Calculated properties

* Zr3MoC2N2(010) slab in #8, 4.8 Å thick film: r2SCAN meta-GGA mean density of states in a window of roughly ±0.2 eV centred on E_F 0.408 states/eV per atom
* ordered W0.5Mo0.5SSe, substitutional Sb on the Se site (next to 2 Mo and 1 W) in a sheet, on 1 of 12 sublattice sites: r2SCAN meta-GGA (remark: doubtful) work function φ 6.03 eV